Computed values

Within scalar-relativistic LDA, a neutral Ru atom interacting with a neutral Sb atom in vacuum (classical trajectories on the repulsive branch of the lowest potential curve found, at the stated c.m. energy) (remark: not checked against measurements) is found to have a momentum-transfer cross section (at 100 eV) of 5.25 Å², a momentum-transfer cross section (at 300 eV) of 3.42 Å², a momentum-transfer cross section (at 1000 eV) of 1.91 Å² and a momentum-transfer cross section (at 3000 eV) of 1.05 Å². Within HSE06 (relaxed in HSE06), interstitial H in amorphous In-Ga-Zn oxide (In:Ga:Zn = 1:2:1) (mean over sites) (remark: a learned potential made the glass; not checked against measurements) is found to have a lowest single-hop barrier (charge +1, the proton moves to another O) of 0.79 eV. Si2Cl6(ads) on TiSi2(021) (C49 structure, Si termination, a < c < b) was studied in optB88-vdW//rev-vdW-DF2 (remark: the same calculation in rev-vdW-DF2 missed its lab check), where its adsorption energy (negative if bound) equals -0.64 eV and its formation energy (against HCl(g), SiH4(g) and H2(g)) equals -5.55 eV. An In atom (neighbours O at 2.12, 2.21, 2.22, 2.23, 2.29 and 2.31 Å; nearest metal Zn at 3.06 Å; 3.09 Å from the defect) at interstitial H (charge 0; as H on metal; nearest metals Zn at 1.7 Å, In at 2.0 Å, Zn at 2.8 Å, Zn at 2.9 Å and Zn at 3.0 Å) in amorphous In-Ga-Zn oxide (In:Ga:Zn = 2:1:3) was studied in HSE06 on r2SCAN geometries (remark: a learned potential made the glass; the structure isn't a minimum in HSE06; this form is never the stable one in HSE06), where its net s spin on the atom (in its PAW sphere) equals -0.002 electrons, its net p spin on the atom (in its PAW sphere) equals -0.002 electrons and its net d spin on the atom (in its PAW sphere) equals 0.000 electrons. Within r2SCAN+rVV10, Ba-doped tetragonal (P42/nmc) Hf0.5Zr0.5O2 with Ba on 3.12% of cation sites and compensating vacancies on 1.56% of O sites (film constrained in plane to the (001) net of the polar phase, biaxially strained by +2%, own lowest-energy orientation, alloy modeled by one Zr16Hf15BaO63 SQS) (remark: the tetragonal cell is distorted, and is tetragonal only on average) is found to have a mean Born effective charge of Ba of 2.80 e, a mean Born effective charge of Hf of 5.22 e, a mean Born effective charge of Zr of 5.31 e and a mean Born effective charge of O of -2.64 e. Atomic sulfur adsorbed on the (111) surface of cubic Cu in Fm-3m, #225 (unreconstructed (332) vicinal face with 11.7 Å terraces, close-packed B ledges (triangular microfacets) decorated with one sulfur atom per 7.6 Å, each attached to 2 Cu at the ledge's edge, 1 at its foot and 2 in the terrace) was studied in DFT (PBEsol) (remark: not checked against measurements), where its energy relative to its best terrace site equals -0.31 eV. Within r2SCAN+rVV10, wurtzite-phase Al0.75Sc0.25N in which arsenic occupies 4.17% of the anion positions (0 GPa, Al36Sc12N46As2 quasirandom supercell, single configuration) is found to have a longitudinal sound speed along c at open circuit of 9.35 km/s. two-layer InSe in parallel orientation (lower layer AbbA, upper layer BccB) (under a normal load of 0.5 GPa, stacking sequence read from the bottom, uppercase = anion) was studied in rev-vdW-DF2 (remark: not checked against measurements; sensitive to the choice of valence shells), where its interlayer spacing between the facing atomic planes equals 2.917 Å. B32 InLi was studied in DFT (r2SCAN) (remark: the lattice has imaginary phonons at 295 K in one or more functionals), where its lattice constant a equals 6.828 Å. Experimentally, it has a = 6.789 Å (NaTl type). Within PBEsol ΔSCF on HSE06 geometries, an O atom (bonded to 1 Si at 1.72 Å and 2 Al at 1.83 to 1.85 Å; 4.2 Å from the defect's centre; 1.3 Å into the amorphous Al2O3 from the interface) at an O vacancy with added F (charge -1; 1.1 Å into the amorphous Al2O3 from the interface) in a stack of a-Al2O3/a-SiO2 stack (remark: atoms' shifts narrowly missed their lab check; one small model of the interface; atoms move off their sites) is found to have a core-level O 1s binding-energy shift (relative to the same atom without the defect) of -0.92 eV, an initial-state part of the O 1s shift (relative to the same atom without the defect) of -0.77 eV and a final-state (screening) part of the O 1s shift (relative to the same atom without the defect) of -0.15 eV. Within r2SCAN-D4/SMD//B3LYP-D4, the aqueous cleavage of the Si-N bond of Si(OH)2-NH in the ring Si(OH)2NH(SiH2NH)2 (a cluster model of silicon nitride) by HF with H3O⁺ (3 additional explicit water molecules, 1 M preassociated etchant, associative pathway) (remark: this method missed its lab check; the change with temperature is unreliable; ωB97M-V's Si-N barriers are far below those from measured etch rates) is found to have a log10 of the Eyring rate per bond in s⁻¹ (80 °C, 1 mol/L of preassociated etchant) of 8.0. Within PBE0-D3(BJ)//ωB97X-D3(BJ), the gas-phase reaction between WOF4 and SiH4 yielding the addition product W(SiH3)(OH)F4 (remark: not checked against measurements) is found to have an activation enthalpy at 298 K (from separated reactants, singlet path) of 191.1 kJ/mol. a Si dangling bond (backed by two Si and one O) near the interface of SiO2 on Si(001) (model 3) (0.7 Å into the Si from interface 2, total charge 0, reaction: Si• + H2 → Si-H + H) was studied in LC-ωPBE + transition-state theory with a kT/h prefactor (remark: one path at one site in one model; the released atom ends up bonded, not free; the same calculation in HSE06 missed its lab check), where its log10 of the zero-point-corrected forward rate per second (at 125 °C) equals 4.9, its log10 of the zero-point-corrected forward rate per second (at 400 °C) equals 8.4, its log10 of the zero-point-corrected reverse rate per second (at 125 °C) equals 5.2 and its log10 of the zero-point-corrected reverse rate per second (at 400 °C) equals 8.6. the gas-phase dissociative ionization e⁻ + TaO2H → Ta(O)H⁺ + O + 2 e⁻ was studied in B2GP-PLYP-D3(BJ)//ωB97X-D3(BJ) (remark: not checked against measurements; a ground state's spin is unsure), where its thermochemical threshold energy at 0 K equals 15.01 eV. the reaction RuOF* → RuF* + O* on Ru(0001) was studied in harmonic transition-state theory on RPBE//rev-vdW-DF2, where its log10 of the forward rate constant in s⁻¹ (200 °C) equals 9.5, its log10 of the forward rate constant in s⁻¹ (300 °C) equals 10.1, its log10 of the forward rate constant in s⁻¹ (400 °C) equals 10.5 and its log10 of the backward rate constant in s⁻¹ (300 °C, per site at unit coverages) equals 4.2. the H-loss step SiH2CH3* → SiHCH3* + H* on the ScSi(010) slab (Sc/Si-terminated, bulk cell edges c < a < b) was studied in harmonic transition-state theory on optB88-vdW//rev-vdW-DF2 (remark: the same calculation in rev-vdW-DF2 missed its lab check on barriers; the program warned about an electronic state), where its log10 of the forward rate constant in s⁻¹ (200 °C) equals 9.4, its log10 of the forward rate constant in s⁻¹ (300 °C) equals 10.0, its log10 of the forward rate constant in s⁻¹ (400 °C) equals 10.3 and its log10 of the backward rate constant in s⁻¹ (300 °C, per site at unit coverages) equals 9.3. Within DD-PBE0 on HSE06 geometries, an interstitial oxygen atom in GaN (charge -1, spin 1/2, about Cs symmetry, nucleus: N with 4 Ga at 1.83 to 2.27 Å and 1 O at 2.10 Å, with the most spin) (remark: this charge is never the stable one) is found to have an isotropic ¹⁴N hyperfine coupling a of 23.3 MHz, an axial ¹⁴N hyperfine coupling b (A∥ = a + 2b) of 31.5 MHz, a quadrupole coupling eQVzz/h of ¹⁴N of 3.04 MHz and a net spin on the atom (in its Voronoi cell) of 0.593 electrons. An O atom (neighbours Ga at 1.86 Å (which has 4 O), Zn at 1.95 Å (4 O), Zn at 1.97 Å (4 O), Zn at 2.20 Å (4 O)) in a-Ga-Zn-O (cation ratio Ga:Zn = 1:2) (pristine, quenched model 2) was studied in r2SCAN ΔSCF (remark: not checked against measurements; a learned potential made the glass), where its core-level O 1s binding-energy shift (relative to its element's mean in the defect-free film) equals 0.36 eV. A Cl atom (in Cl3Ta; bonded to Ta) of reacted TaCl5 (split into Cl3Ta (on Mo) and 2 × Cl (on Mo)) on clean Mo(110) (at a coverage of 0.89/nm²) was studied in r2SCAN ΔSCF on r2SCAN+rVV10 geometries (remark: not checked against measurements; other products may be lower), where its initial-state part of the Cl 2p3/2 shift (relative to Cl bonded to Ta in gaseous TaCl5, the mean over its unlike such atoms, after adding the adsorbate-free surface's work function) equals -0.62 eV. dissociative electron ionisation of an isolated BH2(SiH3) molecule giving neutral BH(SiH3), H⁺ and 2 outgoing electrons was studied in PBE0-D3(BJ)//ωB97X-D3(BJ) (remark: not checked against measurements), where its thermochemical threshold energy at 0 K equals 17.78 eV. polar Pca2₁ Hf0.5Zr0.5O2 containing Mg on 3.12% of cation sites together with compensating O-site vacancies on 1.56% of O sites (film constrained in plane to the (111) net of the polar phase, biaxially strained by +3%, own lowest-energy orientation, alloy modeled by one Zr16Hf15MgO63 SQS) was studied in r2SCAN+rVV10, where its mean Bader charge of Mg equals 1.77 e, its mean Bader charge of Hf equals 2.73 e, its mean Bader charge of Zr equals 2.69 e and its mean Bader charge of O equals -1.36 e. The N PKA in Si3N4 (beta-Si3N4, struck atom on a threefold rotation axis, 3 bonds to Si, box of 182 atoms at 0 K, initial kinetic energy 32.6 eV directed at approx. 3° to [11-20], 22° from the vector to a bonded atom, N atom 4.8 Å ahead and 0.2 Å off the recoil line, single simulation) was studied in r2SCAN molecular dynamics, where its distance of the struck atom from its site (at 25.7 fs) equals 2.39 Å, its distance of the struck atom from its site (at 39.37 fs) equals 2.69 Å, its distance of the struck atom from its site (at 58.36 fs) equals 2.54 Å, its distance of the struck atom from its site (at 87.66 fs) equals 2.31 Å, its distance of the struck atom from its site (at 129.71 fs) equals 1.83 Å and its distance of the struck atom from its site (at 195.67 fs) equals 2.26 Å. a (100) superlattice of rutile TiO2 and SnO2 (3 and 1 cation planes in turn, stress-free, space group P2) was studied in HSE06 on r2SCAN+rVV10 geometries (remark: not checked against measurements), where its calculated band gap equals 3.52 eV. Within a mean-field microkinetic model on optB88-vdW//rev-vdW-DF2 (worse than guessing on published processes), iridium thermal ALD on the Ir(111) surface by alternating Ir(acac)(CO)2 and H2O2 pulses (doses: 10 Pa for 2 s then 100 Pa for 10 s, with 5 s purges, acac: acetylacetonate) (remark: this model missed its lab check; the model has no sink for the precursor's carbon, so any that stays limits growth; unlimited, CVD-like growth from an endless supply of gas, with solid C favoured; the outcome rests on a by-product's vapour pressure, which is very unsure) is found to have a net Ir growth per cycle (400 °C) of 8.2 atoms/nm². The etch step HCl(g) → Cl (on 2 Sr) + H (on 1 O) (HCl splitting its H-Cl bond, starting over Sr and O) on clean SrO-terminated (001) surface of tetragonal SrTiO3 (periodic surface cell, 1.21 nm² in area) was studied in r2SCAN+rVV10 (remark: not checked against measurements; no saddle was found), where its activation barrier (from the start of the path) equals 0.00 eV. Within HSE06 on r2SCAN geometries, an O atom (bonded to 2 In, 1 Ga and 1 Zn at 1.98 to 2.25 Å) in amorphous InGaZnO4 (defect-free, quenched sample 4) (remark: such values missed their lab check; a learned potential made the glass; the sign means little, as η is near 1) is found to have a quadrupole coupling C_Q of ¹⁷O of -0.89 MHz. An ordered monolayer of the thiol C6HF5S (R-SH → RS* + H*, R = pentafluorophenyl, H* on a surface anion) on α-Al2O3 (surface orientation (0001), no adsorbates) (2.56 molecules/nm², 1 per cell) was studied in optB88-vdW on rev-vdW-DF2 geometries (remark: not checked against measurements), where its reaction energy per molecule (from the uncoated surface and the gas, negative if favourable) equals -2.27 eV. an additional O atom in a-Ta2N (single cell, highest saddle point on the lowest-barrier percolation path, Ta neighbors at 1.92, 1.97 and 2.03 Å) was studied in DFT (r2SCAN) (remark: a learned potential made the glass), where its imaginary vibrational frequency of O in the fixed host (lowest of three modes) equals 140 cm⁻¹, its vibrational frequency of O in the fixed host (middle of three modes) equals 485 cm⁻¹ and its vibrational frequency of O in the fixed host (highest of three modes) equals 789 cm⁻¹. Within RPBE//r2SCAN+rVV10, the reaction APTES → Si(OEt)2(C3H8N)* + OEt* (APTES = (3-aminopropyl)triethoxysilane) on clean W(110) (1.13 nm² of surface per supercell) (remark: r2SCAN+rVV10 missed its lab check on barriers) is found to have a transition-state energy (relative to the separated reactants) of 0.30 eV and a largest barrier from a minimum on the path itself of 0.16 eV. gaseous WCl2Br (name: bromodichlorotungsten) was studied in ωB97M-V//ωB97X-D3(BJ), where its W 5d share of the extra electron's orbital in the relaxed anion equals 64 %, its Cl 3p share of the extra electron's orbital in the relaxed anion equals 14 %, its Br 4p share of the extra electron's orbital in the relaxed anion equals 11 %, its W 6s share of the extra electron's orbital in the relaxed anion equals 6 %, its share of the extra electron's orbital in the relaxed anion that lies outside the free atoms' occupied shells equals 4 % and its root-mean-square radius of the extra electron's orbital in the relaxed anion equals 1.8 Å. the reaction Ru(Me-amd)2(CO)2(g) + 6 Al(C2H5)3(g) → RuAl6(s) + 2 CH3CHNCH3(g) + 13 C2H4(g) + 6 C2H6(g) + 2 CO(g) + 2 NH3(g) (Me-amd: N,N'-dimethylacetamidinate) was studied in RPBE//rev-vdW-DF2 (remark: this method missed its lab check, putting depositions too far uphill), where its electronic reaction energy equals 2.30 eV, its reaction free energy with each gas at 1 bar (200 °C) equals -9.89 eV, its reaction free energy with each gas at 1 bar (300 °C) equals -12.23 eV and its reaction free energy with each gas at 1 bar (400 °C) equals -14.52 eV. Within RPBE on r2SCAN geometries, the antiphase boundary with (110) as its boundary plane in cubic AlNi in Pm-3m, #221 (R = 1/2[1-11], after lateral translation from the ideal configuration, normal strain ε = +3%, incl. work against the constant normal stress) (remark: the same calculation in r2SCAN missed its lab check) is found to have a fault energy of 365 mJ/m².